{"compound": "Hf2CSi", "space_group": "Pmn2_1", "system": "(100) facet, 8.0 Å thick layer", "method": "PBEsol", "surface energy [J/m²]": 2.30}
{"compound": "HfWO4 (hafnium tungsten oxide)", "space_group": "P-1", "system": "(100) facet, 10.0 Å thick layer", "method": "LDA", "remark": "doubtful: it includes the strain energy of another functional's geometry", "surface energy [J/m²]": 2.35}